DFT results

Within GGA-PBEsol, a two-dimensional structure of MoS₂ (-1.5% uniaxial strain along the shortest lattice vector) is found to have an electron affinity χ of 3.97 eV.

hexagonal GeMnNi in P6₃/mmc, No. 194 (uniaxial [11̄00] strain of -1.5%) was studied in GGA-PBE, where its mean strain normal to the load axis equals 0.427 %.